Computed values

Cs2AgBr3Cl (space group Amm2) by r2SCAN+rVV10 → closest Ag–Cl contact distance 2.46 Å, closest Ag–Br contact distance 2.57 Å, closest Cs–Cl contact distance 3.49 Å